We ran DFT-HSE06 on tetragonal PdRh2Zn3 (No. 123) and found that its K0 is 170 GPa.

When Cu3AuN (Pm-3m) is calculated with PET-OMAD-S (machine-learned potential), the K0 is 166 GPa.

When cubic Ag4In4TiZr3 (No. 215) is calculated with SG4, the K0 is 102 GPa.

When VPd (P4/mmm) is calculated with DFT (LDA), the K0 is 241 GPa.

We ran PET-OMAD-S (machine-learned potential) on tetragonal CLaMo2Si2 (No. 123) and found that its K0 is 160 GPa.

When NbIrTiAl (F-43m) is calculated with HISS (remark: not the ground state), the K0 is 206 GPa.

We ran DFT-HSE06 on cubic Cu2GeZr (No. 225) and found that its K0 is 126 GPa.

When triclinic Cd4SSe2Te3Zn2 (No. 1) is calculated with Stillinger-Weber (force field), the K0 is 55 GPa.

We ran DFT (LDA) on trigonal Be6OTe5 (No. 157) and found that its K0 is 76 GPa.

We ran SevenNet-0 (machine-learned potential) on trigonal Bi2LaMgNi2 (No. 164) (remark: doubtful: it relaxed to a cell whose proportions differ from the given one's by over 8%) and found that its K0 is 65 GPa.

We ran DFT-PBEsol on hexagonal C2HfSi (No. 186) and found that its K0 is 171 GPa.

When cubic Al2CoFe (No. 225) (external pressure of 10 GPa) is calculated with DFT-r2SCAN, the K0 is 240 GPa.

We ran PET-MAD-S 1.6 (machine-learned potential) on tetragonal Ag2MgSc3 (No. 123) and found that its K0 is 63 GPa.

We ran SevenNet-0 (machine-learned potential) on tetragonal GeMg4Mn4Si3 (No. 107) (remark: not the ground state) and found that its K0 is 74 GPa.

When cubic BaH6OsSr (No. 216) is calculated with HISS, the K0 is 52 GPa.

We ran AM05 on rhombohedral AgBiI6In2 (No. 146) and found that its K0 is 22 GPa.